Simulation summary

compound, space group, experimental value, method, remark, result
Ag3Au2Zn8, No. 166, -, r²SCAN, -, DOS at EF with SOC 0.25 per eV per atom
CeAcSbO2, No. 107, -, r²SCAN, -, bulk modulus B 57 GPa
TcPO5, No. 15, -, r²SCAN, -, conduction-band density-of-states effective mass 4.3 mₑ; Nc at room temperature 2.3e+20 per cm³; splitting between the lowest CB and the next like-spin CB 0.01 eV; effective mass (holes) 1.9 mₑ; valence band DOS mass 5.7 mₑ; valence-band effective DOS at room temperature 3.4e+20 per cm³
La2Mn3Cu9P7, P-6, -, r²SCAN, -, magnetic moment 0.2 Bohr magnetons per atom
CsLiCoI4, No. 11, -, r2SCAN+U+rVV10, -, magnitude of ms(Co) with SOC 2.56 μB
CaY2Ge2, No. 127, -, r²SCAN, -, Im ε_inter at ħω = 3 eV 14; Im ε_inter at ħω = 5 eV 8.3
NaAlH2, No. 6, -, r²SCAN, -, electron effective mass at 11° from the normal to the bc plane 0.38 mₑ; me* along b 0.58 mₑ; me* (11° from [001]) 0.86 mₑ
MgSe2, No. 166, -, r²SCAN, -, conduction-band density-of-states effective mass 0.14 mₑ; Nc at room temperature 1.4e+18 per cm³; energy difference between the first and second conduction bands 2.74 eV; effective mass (holes) 0.58 mₑ; valence band DOS mass 3.2 mₑ; valence-band effective DOS at room temperature 1.4e+20 per cm³
Zr4In3Al, No. 123, -, r²SCAN, "metallic, and in good metals electrons carry most of the heat", B/G ratio 1.86; longitudinal wave speed cL 4.95 km/s; transverse acoustic velocity 2.77 km/s; Debye velocity 3.08 km/s; Debye temperature TD 331 K; lower limit of lattice thermal conductivity 0.76 W/mK
Sn2TaS2, No. 194, -, r2SCAN+rVV10, -, formation enthalpy -0.7 eV atom⁻¹
Ba2ScMg3Sn4, No. 115, -, r²SCAN, -, reflection dip wavelength λ_dip 430 nm; R_min at the reflectivity dip 43 %
RuRh7Pt4, No. 164, -, r²SCAN, -, DOS at EF with SOC 1.34 per eV per atom; E_coh (SOC) 5.30 eV atom⁻¹
LaZrAu2Ga2, No. 187, -, r²SCAN, -, L* 76; CIE 1976 a* coordinate -3; color parameter b* 2; C* 4
LaSc4In5, No. 123, -, r²SCAN, -, volume-normalized absorption cross section of a small nanosphere in water (400–700 nm) 16 μm²/μm³; volume-normalized absorption cross section of a small nanosphere in water (700–1350 nm) 4.6 μm²/μm³
TiHSeCl, No. 160, -, r2SCAN+rVV10, -, mh (∥ ab) 0.74 mₑ; c-axis hole effective mass 1.5 mₑ
CsRbSrF4, No. 107, -, r2SCAN + spin-orbit coupling, -, spin splitting ΔEVB 6 meV; CB spin splitting 0.00 meV
KTl2AuO2, No. 58, -, r2SCAN+rVV10 shifted to the HSE06 gap, -, "refractive index at 589 nm for light polarized along a 2.60; refractive index along the b axis at 589 nm 2.76; n (E ∥ c, λ = 589 nm) 2.92"
TiRhAuZn, No. 99, -, r²SCAN, -, Fermi-level DOS projected onto Ti 3d orbitals (per eV per Ti atom) 1.27; Fermi-level DOS projected onto Rh 4d orbitals (per eV per Rh atom) 0.49; Fermi-level DOS projected onto Au 5d orbitals (per eV per Au atom) 0.11; Fermi-level DOS projected onto Zn 3d orbitals (per eV per Zn atom) 0.007
PbTcO4Cl, No. 31, -, r2SCAN + spin-orbit coupling, -, spin splitting ΔEVB 0.00 meV; CB spin splitting 0.00 meV
Cs2TlAs, No. 38, -, HSE, -, computed minimum direct energy gap 0.69 eV; computed Eg (with SOC) 0.59 eV; computed min. direct gap (incl. SOC) 0.62 eV
Rb2SrPb2S4, No. 12, -, r2SCAN+rVV10 shifted to the HSE06 gap, -, computed energy difference ΔE (absorption onset minus band gap) 0.12 eV; direct absorption onset at α = 10 μm⁻¹ 3.02 eV; 589 nm absorption coefficient due to k-conserving transitions 1.2 per μm; theoretical maximum power conversion efficiency of a 0.5 μm thick solar cell from direct absorption 19.8 %
Y2RuB10, No. 55, -, r²SCAN, -, EFG Vzz (Y) 4.54 ×10²¹ V/m²; η of the EFG at Y 0.19; EFG Vzz (Ru) -3.89 ×10²¹ V/m²; η of the EFG at Ru 0.94; Ru quadrupolar coupling constant CQ (absolute value) 43.3 MHz; max. NQR freq. (Ru) 11.5 MHz
27R-SiC, No. 160, "SiC (phase not stated): electronic permittivity = 6.7 (approximate); SiC (wurtzite, P63mc): refractive index = 2.654; SiC (α (4H or 6H)): size of the birefringence = 0.043 (single crystal, at 589 nm)", r2SCAN shifted to the HSE06 gap, -, refractive index in the long-wavelength limit 2.50; ε∞ 6.25; index of refraction n for 589 nm light 2.57; birefringence in the long-wavelength limit 0.040; birefringence at a wavelength of 589 nm 0.047; constringence 31
VMoCoPt, No. 47, -, r²SCAN, -, modulus of rigidity (G) 128 GPa; modulus of elasticity 326 GPa; Poisson's ratio (μ) 0.27; calculated density 12.3 g/cm^3; bulk modulus 239 GPa; elastic anisotropy index Aᵁ 0.91
Mg2NiO3, No. 71, -, r2SCAN+U, -, magnetic moment 0.0 Bohr magnetons per atom
BaMg3Pt, No. 221, -, r²SCAN, -, bulk modulus B 45 GPa
Ba2SrCa, Pmmm, -, r²SCAN, -, formation enthalpy 0.0 eV atom⁻¹
ScZrCu2, Cmcm, -, r²SCAN, -, net magnetization 0.083 T; spin polarization of the density of states at the Fermi level 15 %
AgPtAsO6, P-31c, -, r²SCAN, -, n(As 4p) per atom summed over filled states 1.1; As 4p-band center vs. EF (occupied states) -6.21 eV; n(O 2p) per atom summed over filled states 4.9; O 2p-band center vs. EF (occupied states) -3.73 eV
LiAg5Br2Cl4, No. 38, -, r2SCAN+rVV10 shifted to the HSE06 gap, -, refractive index in the long-wavelength limit 1.99; ε∞ 3.97; index of refraction n for 589 nm light 2.06; birefringence in the long-wavelength limit 0.053; birefringence at a wavelength of 589 nm 0.055; direct absorption onset at α = 1 μm⁻¹ 3.03 eV
VNi6Sn, No. 123, -, r²SCAN, -, ωp 2.73 eV; root-mean-square Fermi velocity 2.35 ×10⁵ m/s; electrical resistivity times electron MFP 17.5 ×10⁻¹⁶ Ω m²; plasma frequency along the direction where it is lowest 2.67 eV; maximum plasma frequency 2.83 eV; ρλ product along the best axis 16.2 ×10⁻¹⁶ Ω m²
LaMgCu, No. 12, -, r²SCAN, -, n(La 5d) per atom summed over filled states 2.7; La 5d-band center vs. EF (occupied states) -1.51 eV; n(La 4f) per atom summed over filled states 0.1; La 4f-band center vs. EF (occupied states) -1.34 eV; n(Cu 3d) per atom summed over filled states 9.7; Cu 3d-band center vs. EF (occupied states) -3.28 eV